Simulation summary

When Zn2Au2Mg3 (No. 65) is calculated with DFT-r2SCAN, the zz component of the Au electric-field-gradient tensor in its principal axis system is -12.2 ×10²¹ V/m², the quadrupole asymmetry parameter for gold is 0.17, the magnitude of the Au quadrupole coupling constant is 161 MHz and the highest NQR transition frequency for Au is 80.8 MHz. When RhCo2YB (No. 123) is calculated with r2SCAN + SOC, the μ_orb of Co (spins ∥ c) is 0.032 μ_B and the μ_orb of B (spins ∥ c) is -0.004 μ_B. When a Fe substitutional on Sc in bismuth scandate (BiScO3) (No. 161) (in the growth that favours it most) is calculated with r2SCAN with HSE06 band edges (remark: further charges may be stable), the energy of defect formation with the Fermi level at the gap centre is 0.16 eV. When the 193Ir Mössbauer spectrum of K4Rh3IrO8 (R-3m) is calculated with DFT-r2SCAN, the QS(Ir) is 0.25 mm/s, the zz component of the Ir electric-field-gradient tensor in its principal axis system is 1.60 ×10²¹ V/m² and the quadrupole asymmetry parameter for iridium is 0.00. When the 189Os Mössbauer spectrum of KTl2OsCl8 (P2/m) is calculated with r2SCAN+rVV10, the eQV_zz(Os) is -12.16 mm/s, the zz component of the Os electric-field-gradient tensor in its principal axis system is -17.1 ×10²¹ V/m² and the quadrupole asymmetry parameter for osmium is 0.02. We ran DFT-r2SCAN on FeMnTiHf (No. 99) and found that its elastic anisotropy index Aᵁ is 0.70. When Ni2CoSc2 (No. 71) is calculated with r2SCAN + SOC, the Sc orbital moment for magnetization along the a axis is -0.006 μ_B. When Ni12FeCr3 (No. 123) is calculated with r2SCAN + SOC, the μ_orb of Fe (spins ∥ c) is 0.051 μ_B and the Fe orbital moment for magnetization along the a axis is 0.048 μ_B. We ran DFT-r2SCAN on Zr4Y3 (No. 176) and found that its number of electrons per f.u. not assigned to any atom is 0.02. We ran DFT-r2SCAN on RuCo2Nb (No. 123) (remark: With all its spins parallel, the crystal lies 62 meV per spin above this order in r2SCAN, which is far less than in the model. So its spins don't follow the model, and none of these values can be relied on) and found that its antiferromagnetic transition temperature is 440 K, its mean-field ordering temperature is 652 K, its T_CW is -671 K, its bandwidth of the spin-wave dispersion is 307 meV, its spin-wave velocity along the fastest direction is 74 km/s and its minimum magnon velocity v_min is 44 km/s. When a native In interstitial in indium antimonate (InSbO4) (No. 14) (in the growth that favours it most) is calculated with r2SCAN with HSE06 band edges (remark: further charges may be stable), the energy of defect formation with the Fermi level at the gap centre is 0.02 eV. When La3CoInS7 (P63) is calculated with DFT-r2SCAN, the calculated band-gap energy is 0.96 eV. When CoAl(110) on LiGaO2(100) (β-NaFeO2 structure) is calculated with r2SCAN+rVV10 with HSE06 band edges, the φ_Bn is 1.47 eV. We ran r2SCAN+U on TiCu3O4 (No. 12) and found that its d_NN(Cu–O) is 1.82 angstrom. When CsAuPuTe3 (P21/m) is calculated with r2SCAN+rVV10, the avg. Bader vol. (Cs) is 37.8 Å3, the avg. Bader vol. (Au) is 26.3 Å3, the avg. Bader vol. (Pu) is 21.6 Å3 and the avg. Bader vol. (Te) is 41.5 Å3. When Mn2NiSe4 (No. 12) is calculated with r2SCAN + SOC, the orbital magnetic moment of nickel with spins along [104] is 0.072 μ_B, the orbital magnetic moment of manganese with spins along [104] is 0.024 μ_B, the Ni orbital moment for magnetization along [1 0 −0.09] is 0.072 μ_B and the Mn orbital moment for magnetization along [1 0 −0.09] is 0.022 μ_B.